According to HSE06, the (100) facet of SrPt2ZnGe (I-4m2, no. 119) (t_film = 6.5 Å) (remark: doubtful) has a density of states within about 0.2 eV of the Fermi level of 0.356 states/eV per atom. At the r²SCAN level, the (10-10) facet of MgRh2 (P63/mmc, no. 194) (t_film = 8.8 Å) shows a work function of 4.14 eV. According to r²SCAN+SOC, Si substituting for Sb (next to 2 Sb and 4 Sn) in SnSb3 (Pmm2) (1 in 24) (remark: doubtful: it includes the strain energy of another functional's geometry) has a substitution energy of 0.92 eV. At the optB88-vdW level, the (110) facet of Zr4NbZn5 (P4/mmm, no. 123) (t_film = 9.5 Å) shows a density of states within about 0.2 eV of the Fermi level of 0.843 states/eV per atom. At the HSE12 level, LaRu2GeSi (I4mm) shows a density of states within about 0.4 eV of the Fermi level of 0.316 states/eV per atom. According to HSE06, Se on the S site (Se_S) in Mg2CuGaS4 (I-42m, no. 121) (1-in-16 replacement) has a substitution energy of 0.33 eV. According to r²SCAN, the (11-20) facet of Hf2NiCu3Ga2 (P3m1, no. 156) (t_film = 10.3 Å) has a surface energy of 2.00 J/m2. According to HSE06, IrRh2Pt (R-3m) (remark: doubtful: it includes the strain energy of another functional's geometry) has an energy of formation of -0.03 eV/atom. According to HSE12s, the (110) facet of Cs2TaBr6 (Fm-3m, no. 225) (t_film = 15.1 Å) has a density of states within about 0.2 eV of the Fermi level of 0.559 states/eV per atom. At the r²SCAN level, neutral P on the Sb site (P_Sb) (site 1 of 2) in In7P5Sb2 (P1, no. 1) (28 atoms per supercell) shows a mean outward shift of the defect site's first shell of neighbours of -0.193 Å and a largest shift of a host atom of 0.200 Å. At the PBEsol level, Hf3Zr4N7 (C2/m, no. 12) shows a density of states within about 0.4 eV of the Fermi level of 0.317 states/eV per atom. At the TASK level, Cd on the Ga site (Cd_Ga) (site 5 of 5) in Ga5Al3P2As6 (Pm, no. 6) (1-in-10 replacement) shows a calculated widest gap near the Fermi level of 1.901 eV and a calculated gap between filled and empty levels of 0.000 eV. At the HISS level, Cu on the Si site (Cu_Si) (next to 8 Mo and 2 Si) in Mo5Si3 (pentamolybdenum trisilicide) (C2/c, no. 15) (1-in-12 replacement) shows a density of states within about 0.4 eV of the Fermi level of 0.412 states/eV per atom. According to LDA, WMoS2Te2 (Pm, no. 6) (remark: doubtful) has a mean electron mass of 0.46 m_e. At the optB86b-vdW level, the (100) facet of Mg2CdS2Se (Cmc21, no. 36) (t_film = 6.2 Å) shows an ionization energy of 6.15 eV. At the r²SCAN+SOC level, the (100) facet of Au5BiS4 (P-1, no. 2) (t_film = 4.0 Å) (remark: doubtful: it includes the strain energy of another functional's geometry) shows a surface energy of 0.32 J/m2. According to PBEsol, the (110) facet of Sc5RhGa4 (P4/mmm, no. 123) (t_film = 4.7 Å) has a surface energy of 1.41 J/m2. At the r²SCAN level, the (100) surface of Sr2Ni3 (Immm) (8.4 Å film) shows a density of states within about 0.2 eV of the Fermi level of 1.113 states/eV per atom. According to r²SCAN, a neutral Mg vacancy (V_Mg) (next to 3 In, 7 Mg and 3 Zn) in Mg3ZnIn (C2/m, no. 12) (30 atoms per supercell) has a density of states within about 0.4 eV of the Fermi level of 0.356 states/eV per atom. According to r²SCAN, Ba4Rh2AuZn (P-6m2, no. 187) has a density of states within about 0.4 eV of the Fermi level of 0.744 states/eV per atom. At the r²SCANh level, NaMg15C24 (Cm, no. 8) shows a calculated gap between filled and empty levels of 0.000 eV. At the r²SCAN+rVV10 level, a neutral Cl vacancy (site 2 of 2) in Mn2Cl2BrI (Cm) (24-atom cell, from the pure elements) shows a defect formation energy of 4.23 eV. According to r²SCAN+SOC, In2BPAs2 (Imm2) has a density of states within about 0.4 eV of the Fermi level of 0.065 states/eV per atom. According to r²SCAN, a neutral O interstitial in Cs2Pt3Te4 (Fmmm) (36-atom cell, from the pure elements) has a defect formation energy of -0.31 eV. At the PBEsol level, Ta4WMn5 (P4/mmm) shows a lowest optical phonon at the zone centre (negative if imaginary) of 54.56 cm⁻¹. According to PBEsol, a neutral Ag vacancy (V_Ag) in Ru6IrAg (P4/mmm, no. 123) (32 atoms per supercell) has a density of states within about 0.4 eV of the Fermi level of 1.238 states/eV per atom. At the HSE06 level, Co substituting for Rh in Mg4IrRhSn2 (P-6m2) (1 in 4) shows a density of states within about 0.4 eV of the Fermi level of 0.340 states/eV per atom. At the HSE06+D3(BJ) level, HfZrSe4 (P2/m, no. 10) shows a volume of 24.3 Å³/atom. At the OFR2 level, Se on the S site (Se_S) in Sc4S (R-3m, no. 166) (1-in-7 replacement) shows a density of states within about 0.4 eV of the Fermi level of 1.334 states/eV per atom. At the PBEsol level, Se on the Cl site (Se_Cl) in RbNbCl6 (R-3m, no. 166) (1-in-24 replacement) shows a net spin moment of the cell of 1 μB and a largest spin moment on one atom of 0.459 μB. At the LDA level, the (100) facet of V2IrTe6 (C2/m, no. 12) (t_film = 9.6 Å) shows a work function of 5.05 eV. At the MACE-MPA-0 (machine-learned potential) level, a neutral native Se interstitial (Se_i) in Y4TeSe2 (R-3m, no. 166) (28-atom supercell, referenced to the pure elements) shows a defect formation energy of -3.01 eV.